| formula | space group | case | method | reductive stability limit versus magnesium metal [V] | specific capacity for the first step of reduction by magnesium [mAh/g] | oxidation potential vs. Mg metal [V] | Mg capacity of the first oxidation step [mAh/g] |
|---|---|---|---|---|---|---|---|
| Sr2Mg12Pt7 | P-6 | metal: Mg | DFT-r2SCAN | 0.12 | 146 | 0.18 | 102 |